First-principles data

| crystal | space group | case | functional | vacuum work function [eV] |
|---|---|---|---|---|
| ScCo4Sb2(100) | P42/mnm, tetragonal | 7.3 Å film | HSE | 4.39 |